Q: What does DFT-PBEsol give for a Cu dopant on a Pt site (CuPt) in PtS-type PtO (1 out of 16)?
A: The computed ε(lowest unoccupied) − ε(highest occupied) is 0.000 eV.

Q: What does DFT-PBEsol give for the (001) surface of CrB in Cmcm (14.5 Å film)?
A: The work function φ is 4.82 eV.
As measured, CrB (Cmcm) has a work function of 3.03 eV (298 K).

Q: What does DFT-PBE give for TiS in P63/mmc, hexagonal?
A: The mean density of states in a window of roughly ±0.2 eV centred on EF is 0.610 states/eV per atom.

Task: estimate the DFT (r2SCAN) result for a neutral N vacancy (site 1 of 2) in Ta6CN2 in P312 (27-atom cell, from the pure elements).
Answer: defect formation energy 3.99 eV